DFT results

the aqueous cleavage of the Si-O bond of Si(OSiH3)(CH3)2-OSiH3 (a cluster model of a low-k organosilicate) by F⁻, 3 further explicit waters, etchant at 1 mol/L, associative path by PBE0-D3(BJ)/SMD//B3LYP-D4 (remark: this method missed its lab check; no saddle was found, so a constrained structure stands in for it; in ωB97M-V/SMD it lies below a neighboring minimum, so is no barrier from that side) -> Gibbs energy of the first transition state relative to the separated reactants (Si-F forms, 25 °C) 69.0 kJ/mol
ring SiF₂O(SiH₂O) (cluster model of strained SiO₂), Si-O bond of SiF₂-O, hydrolysis in water assisted by H₃PO₄, 3 additional explicit water molecules, 1 M etchant, associative mechanism by r²SCAN-D4/SMD//B3LYP-D4 (remark: this method missed its lab check; no saddle was found, so a constrained structure stands in for it; in ωB97M-V/SMD it lies below a neighboring minimum, so is no barrier from that side) -> Gibbs energy of the first transition state relative to the separated reactants (Si-O forms, 25 °C) 22.1 kJ/mol